Simulation summary

- Zn on the Ni site at the (011) twin boundary in MnP-type NiSi, 1.51 solute atoms/nm²: GGA-PBEsol (remark: not checked against measurements) segregation energy from the same sort of site in bulk NiSi (negative if bound) (most stable site) -0.55 eV